First-principles data

Compound, Space group, Functional, Remark, Result
beryllium sulfide, P6_3mc, r2SCAN, signs depend on the cell's orientation, Pockels coefficient (r33) 0.29 pm/V; Pockels coefficient (r13) -0.15 pm/V; Pockels coefficient (r51) -0.14 pm/V
BeAl2SiN4, I-42m, r2SCAN, signs depend on the cell's orientation, Pockels coefficient (r41) -0.64 pm/V; Pockels coefficient (r63) -0.51 pm/V